formula & space group & functional & least plasma energy over polarisations [eV] & ratio of the second-greatest to the greatest of the three principal plasma energies & share of sunlight that a flat surface absorbs [%] & contrast of the reflectance between polarisations at 555 nm [points] \\
\hline
Cu5S2Cl3 & Cm, no. 8 & r2SCAN & 1.32 & 0.61 & 69 & 4 \\